Calculated properties

| Formula | Symmetry | Case | Method | Tensile surface stress averaged over directions [N/m] |
|---|---|---|---|---|
| SnGaBa2As(001) surface | P21/m | top layer Ba, then Sn | r2SCAN+rVV10 | 0.3 |
| GaCo6Mn5(100) surface | Cmmm | top layer GaCo6Mn5, then GaCo6Mn5 | r²SCAN | -1.0 |
| ZnMo2Ti6(001) surface | C2/m | top layer a half-occupied layer of Zn, then Ti | r²SCAN | 1.2 |
| SrCoZn2Ga | P4/mmm | (001) surface, ending in half a plane of SrGa over CoZn2 | r²SCAN | 1.6 |